Simulation summary

CsNaYCl5 (space group C2/c) | r2SCAN+rVV10 shifted to the HSE06 gap | refractive index at long wavelengths 1.62 | electronic permittivity 2.63 | refractive index at 589 nm 1.64 | birefringence at long wavelengths 0.020 | birefringence at 589 nm 0.022 | Abbe number 43